Calculated properties

Within DFT-r2SCAN, the H–O complex (Hᵢ–O_C) in 4H-SiC (on the quasi-cubic site of C, net spin 1 μB at charge 0 and 0 μB at charge -1, in a metastable form at charge 0) (remark: one charge would lose its carrier to a band; from an extrapolated curve; such values missed their lab check) is found to have a relaxation energy (charge -1, from the geometry of charge 0) of 1.06 eV.